Calculated properties

According to r²SCAN with semicore states, an O atom (bonded to 1 In, 1 Ga and 1 Zn at 1.89 to 2.05 Å) in low-density a-InGaZnO$_4$ (ρ = 5.24 g/cm³) (defect-free, quenched sample 4) (remark: such values missed their lab check; a learned potential made the glass) has a quadrupole coupling C_Q of ¹⁷O of 4.78 MHz.